First-principles data

When a complex of Al-site Ca and a vacancy on the N sublattice in aluminium nitride (Q = +1, S = 1/2, point group ~Cs) is calculated with HSE06, the sum of Al atomic spin populations is 0.58 electrons, the sum of Ca atomic spin populations is 0.16 electrons and the sum of N atomic spin populations is 0.25 electrons. When a complex of Al-site Si and Al-site Zr in α-aluminium oxide [R-3c] (q = -1, S = 1/2, approximately C1 symmetry) is calculated with DD-PBE0 on HSE06 geometries (remark: this charge is never the stable one), the sum of Al atomic spin populations is 0.06 electrons, the sum of O atomic spin populations is 0.29 electrons, the sum of Si atomic spin populations is 0.01 electrons and the sum of Zr atomic spin populations is 0.64 electrons.